Computed values

formula  case  method  remark  result
reaction Ir(MeCp)(cod)* → Ir(cyclo[C(CH2)CHCHCHCH])(cod)* + H* on Ir(111) precovered with 5.0 O per nm²  1.61 nm² cell, cod: 1,5-cyclooctadiene  rev-vdW-DF2  this method missed its lab check on clean surfaces' barriers  activation barrier from the adsorbed reactant 0.71 eV; energy of the transition state less that on the clean surface, both relative to the gas -0.10 eV
the reaction CH2CCHC* → CH2C* + CHC* on Al-terminated Ni2Al3(10-11)  -  r2SCAN+rVV10//rev-vdW-DF2  the same calculation in rev-vdW-DF2 missed its lab check  activation barrier from the adsorbed reactant 1.66 eV
the reaction SiH3N(CH3)2* → N(CH3)2* + SiH3* on Si-terminated C54-TiSi2(111) precovered with 8.8 Br per nm²  1.36 nm² cell  RPBE//rev-vdW-DF2  the surface itself rearranges; an adsorbed state may be short-lived; it may split as it lands; the layer has a lower arrangement that the search missed; the layer rearranges into a higher form than its reference, and a lower one may exist; the search may have missed a lower arrangement of the layer; may include a further rebuilding of the surface; the layer is metastable; only an estimate, as no saddle converged; the reactant is unbound in this method, so this means little  activation barrier from the adsorbed reactant 3.56 eV
decomposition of surface-bound HCOOH to surface-bound CHOH and O on Mo(110) with 3.6 coadsorbed PF3 per nm²  simulation cell of 1.12 nm² in the surface plane  r2SCAN+rVV10//rev-vdW-DF2  the same calculation in rev-vdW-DF2 missed its lab check on clean surfaces' barriers  activation barrier from the adsorbed reactant 0.42 eV; reverse activation barrier from the separately adsorbed products 1.56 eV; energy of the transition state less that on the clean surface, both relative to the gas -0.13 eV